Relaxed structures from a DFT study of the reaction CH3* + H* → CH4(g) (recombinative desorption) at two bonded surface atoms (Ga-CH3 and P-H) on otherwise clean GaP(110)

They can include metastable forms, forms that only their symmetry keeps from distorting, and reference structures, such as a clean host or a free molecule. Many lattices were held, and may come from another functional. Learned potentials proposed many of the starting structures, and made any amorphous part.

A slab (1 C, 30 Ga, 16 H and 30 P atoms), relaxed in r2SCAN+rVV10 with the first 24 atoms held:
77
Lattice="11.5332 0 0 0 10.8736 0 0 0 25" pbc="T T F"
H 1.922 3.625 6
H 5.767 3.625 6
H 9.611 3.625 6
H 1.922 9.062 6
H 5.767 9.062 6
H 9.611 9.062 6
H 0 0.534 6.114
H 3.844 0.534 6.114
H 7.689 0.534 6.114
H 0 5.97 6.114
H 3.844 5.97 6.114
H 7.689 5.97 6.114
P 0 1.359 7.282
P 3.844 1.359 7.282
P 7.689 1.359 7.282
Ga 1.922 2.718 7.282
Ga 5.767 2.718 7.282
Ga 9.611 2.718 7.282
P 0 6.796 7.282
P 3.844 6.796 7.282
P 7.689 6.796 7.282
Ga 1.922 8.155 7.282
Ga 5.767 8.155 7.282
Ga 9.611 8.155 7.282
P 1.922 4.015 9.217
P 5.764 4.003 9.231
P 9.609 4.013 9.217
Ga 3.849 5.37 9.18
Ga 7.683 5.368 9.173
Ga 11.53 5.37 9.175
P 1.925 9.447 9.218
P 5.765 9.448 9.218
P 9.613 9.456 9.212
Ga 0.003 10.81 9.178
Ga 3.847 10.812 9.174
Ga 7.687 10.81 9.178
P 0 1.281 11.122
P 3.848 1.284 11.114
P 7.691 1.285 11.115
Ga 1.923 2.648 11.115
Ga 9.611 2.65 11.117
P 3.846 6.697 11.138
P 7.695 6.726 11.104
P 11.524 6.709 11.118
Ga 1.92 8.062 11.106
Ga 5.763 8.08 11.116
Ga 9.611 8.091 11.106
Ga 5.778 2.654 11.156
P 1.924 4.025 13.05
P 1.896 9.444 13.024
P 5.766 9.472 13.037
P 9.581 9.471 13.026
Ga 3.816 10.784 13.048
P 5.813 4.014 13.076
P 9.612 4.014 13.055
Ga 3.885 5.371 13.138
Ga 7.698 5.412 13.079
Ga 11.53 5.381 13.102
Ga 11.511 10.808 13.088
Ga 7.67 10.871 13.108
H 4.354 2.274 14.144
Ga 1.908 7.706 14.549
Ga 9.614 7.729 14.547
Ga 1.785 2.268 14.552
Ga 9.596 2.251 14.577
Ga 5.769 7.725 14.557
P 3.814 1.252 15.004
Ga 6.146 2.831 15.115
P 7.697 6.591 15.145
P 7.701 1.113 15.177
P 11.484 1.081 15.177
P 3.84 6.605 15.166
P 11.523 6.574 15.155
H 4.695 4.199 16.721
C 5.662 3.7 16.797
H 6.419 4.449 17.046
H 5.63 2.94 17.58

A slab (1 C, 30 Ga, 16 H and 30 P atoms), relaxed in r2SCAN+rVV10 with the first 24 atoms held:
77
Lattice="11.5332 0 0 0 10.8736 0 0 0 25" pbc="T T F"
H 1.922 3.625 6
H 5.767 3.625 6
H 9.611 3.625 6
H 1.922 9.062 6
H 5.767 9.062 6
H 9.611 9.062 6
H 0 0.534 6.114
H 3.844 0.534 6.114
H 7.689 0.534 6.114
H 0 5.97 6.114
H 3.844 5.97 6.114
H 7.689 5.97 6.114
P 0 1.359 7.282
P 3.844 1.359 7.282
P 7.689 1.359 7.282
Ga 1.922 2.718 7.282
Ga 5.767 2.718 7.282
Ga 9.611 2.718 7.282
P 0 6.796 7.282
P 3.844 6.796 7.282
P 7.689 6.796 7.282
Ga 1.922 8.155 7.282
Ga 5.767 8.155 7.282
Ga 9.611 8.155 7.282
P 1.923 4.013 9.217
P 5.767 4.013 9.218
P 9.611 4.013 9.217
Ga 0 5.372 9.178
Ga 3.845 5.373 9.178
Ga 7.689 5.372 9.178
P 1.923 9.449 9.217
P 5.767 9.449 9.217
P 9.611 9.449 9.217
Ga 0.001 10.809 9.179
Ga 3.845 10.809 9.178
Ga 7.689 10.81 9.179
P 0.001 1.278 11.124
P 3.845 1.277 11.122
P 7.689 1.277 11.124
Ga 1.924 2.645 11.113
Ga 5.768 2.647 11.117
Ga 9.611 2.645 11.113
P -0.001 6.71 11.125
P 3.844 6.711 11.126
P 7.689 6.712 11.124
Ga 1.921 8.079 11.112
Ga 5.767 8.081 11.113
Ga 9.612 8.08 11.113
P 1.924 4.02 13.044
P 5.768 4.022 13.044
P 9.61 4.021 13.044
P 1.923 9.457 13.037
P 5.767 9.464 13.037
P 9.614 9.464 13.035
Ga 0.002 5.38 13.11
Ga 3.847 5.383 13.113
Ga 7.69 5.387 13.112
Ga 0.003 10.82 13.105
Ga 3.843 10.821 13.105
Ga 7.691 10.826 13.112
Ga 1.921 2.27 14.565
Ga 5.765 2.291 14.589
Ga 9.611 2.271 14.566
Ga 1.924 7.713 14.561
Ga 5.768 7.719 14.559
Ga 9.625 7.721 14.557
P 0 1.132 15.163
P 3.842 1.13 15.156
P 7.689 1.135 15.165
P 0.004 6.573 15.164
P 3.848 6.58 15.164
P 7.699 6.594 15.156
H 6.285 4.231 16.377
H 4.946 3.288 17.135
C 5.843 3.884 17.316
H 6.575 3.29 17.861
H 5.564 4.769 17.888
